Calculated properties

Q: What does r2SCAN meta-GGA give for Sr₇YbIr₂O₁₂ (strontium ytterbium iridium oxide) [R32, #155]?
A: The enthalpy of formation is -2.59 eV/atom.

Q: What does r2SCAN meta-GGA give for CeCo₉Si₄ (cerium cobalt silicide) [I4/mcm, #140]?
A: The enthalpy of formation is -0.39 eV/atom.

Q: What does r²SCAN+rVV10 give for C19H11BrN2O3 [P-1]?
A: The enthalpy of formation is -0.09 eV/atom.

Task: estimate the r²SCAN+rVV10 result for Tl₂BiGaI₆ (thallium bismuth gallium iodide) [R3, #146].
Answer: enthalpy of formation -0.52 eV/atom

Q: What does r2SCAN meta-GGA give for Np₂Mo₃Si₄ (neptunium molybdenum silicide) [P2₁/c, #14]?
A: The enthalpy of formation is -0.56 eV/atom.

Task: estimate the r2SCAN meta-GGA result for Mg5AgAu3 [P63/mcm].
Answer: enthalpy of formation -0.48 eV/atom

Task: estimate the r2SCAN meta-GGA result for Ir₃Zn₂Si (iridium zinc silicide) [Cmmm, #65].
Answer: enthalpy of formation -0.46 eV/atom

Q: What does r2SCAN meta-GGA give for Ti₁₃Fe₂ intermetallic [P1̄, #2]?
A: The enthalpy of formation is 0.05 eV/atom.